First-principles data

half-Heusler PtTiGe, ε_[110] = +1.5%, uniaxial | rSCAN | reciprocal of the direction-averaged inverse hole effective mass: 0.626 m0 | total energy per atom referenced to zero strain: 2.133 meV per atom | uniaxial stress σ (positive in tension): 2.799 GPa
orthorhombic C4H11NO2Se (Pmn21) | r2SCAN+D3(BJ) | reciprocal of the direction-averaged inverse hole effective mass: 1.379 m0
monoclinic C2H4N2O2 (P21/c), at 3 GPa | r2SCAN+D3(BJ) (remark: doubtful) | reciprocal of the direction-averaged inverse hole effective mass: 2.409 m0
trigonal PbCd2Se2Te (P3m1) | LDA | reciprocal of the direction-averaged inverse hole effective mass: 0.372 m0
Zn4SbP3Br4 (Cm) | rev-vdW-DF2 | reciprocal of the direction-averaged inverse hole effective mass: 0.326 m0
trigonal SrNaSbCl6 (P312) | r²SCAN | reciprocal of the direction-averaged inverse hole effective mass: 1.315 m0 | polycrystalline shear modulus in the Voigt-Reuss-Hill approximation: 7.95 GPa | VRH-averaged elastic modulus E: 21.02 GPa | elastic tensor component C11: 35.36 GPa | elastic tensor component C12: 19.53 GPa
orthorhombic Al3Ga4P2As5 (Imm2) | GGA-PBEsol | reciprocal of the direction-averaged inverse hole effective mass: 0.182 m0
trigonal ordered SnTe0.25S1.75 (P3m1), biaxial ε∥ = -1.5%, (0001) plane | LDA (remark: doubtful) | reciprocal of the direction-averaged inverse hole effective mass: 0.456 m0
InAl3BP5 (Cm) | vdW-DF | reciprocal of the direction-averaged inverse hole effective mass: 0.348 m0
tetragonal B2GaAl2N5 (I-4m2) | r²SCAN | reciprocal of the direction-averaged inverse hole effective mass: 1.004 m0
Cs2NaYbCl6 (Fm-3m), +2.4% biaxial strain in the (001) plane | r²SCAN (remark: doubtful) | reciprocal of the direction-averaged inverse hole effective mass: 1.880 m0
rhombohedral gallium scandium oxide GaScO3 (R3m) | rev-vdW-DF2 | reciprocal of the direction-averaged inverse hole effective mass: 0.620 m0
monoclinic ordered As2Te1.5S1.5 (Cm), biaxial ε∥ = +1.2%, (001) plane | r2SCAN+D4 | reciprocal of the direction-averaged inverse hole effective mass: 0.715 m0
C5FeO5 (C2/c), +1.2% biaxial strain in the (100) plane | r2SCAN+rVV10 (remark: doubtful) | reciprocal of the direction-averaged inverse hole effective mass: 6.179 m0
monoclinic C2H6Cd (P21/c) | LDA (remark: doubtful) | reciprocal of the direction-averaged inverse hole effective mass: 1.711 m0
rhombohedral indium gallium zinc oxide (R3m), shear strain of +4.5% between the [11-20] and [1-100] directions | GGA-PBEsol (remark: doubtful) | reciprocal of the direction-averaged inverse hole effective mass: 1.025 m0
tetragonal scandium molybdenum oxide Sc2MoO6 (I-42m) | PBEsol+SOC | reciprocal of the direction-averaged inverse hole effective mass: 1.889 m0
C4H12CuN2O4 (P21/c), at 1 GPa | optB86b-vdW+U (remark: doubtful) | reciprocal of the direction-averaged inverse hole effective mass: 4.423 m0
orthorhombic beryllium silicon nitride, (001) in-plane biaxial strain of +1.5%, no out-of-plane cell relaxation | r²SCAN | reciprocal of the direction-averaged inverse hole effective mass: 0.734 m0 | total energy per atom referenced to zero strain: 6.779 meV per atom | half-trace of the in-plane stress tensor (compression negative): 8.787 GPa
rhombohedral cadmium hafnate (R-3), in the unit cell of ZnHfO3 | GGA-PBEsol (remark: doubtful) | reciprocal of the direction-averaged inverse hole effective mass: 1.279 m0
monoclinic AgCNS | r²SCAN | reciprocal of the direction-averaged inverse hole effective mass: 1.360 m0
hexagonal ordered Ga0.5Al0.5Te (P-6m2) | LDA (remark: doubtful: the gap is so narrow that the bands may be inverted) | reciprocal of the direction-averaged inverse hole effective mass: 0.205 m0
hexagonal indium gallium sulfide InGaS3 (P61) | GGA-PBEsol | reciprocal of the direction-averaged inverse hole effective mass: 1.854 m0
CuCd2ScTe4 (I-42m) | GAM | reciprocal of the direction-averaged inverse hole effective mass: 1.694 m0 | polycrystalline shear modulus in the Voigt-Reuss-Hill approximation: 12.12 GPa | VRH-averaged elastic modulus E: 32.21 GPa | elastic tensor component C11: 42.72 GPa | elastic tensor component C12: 25.74 GPa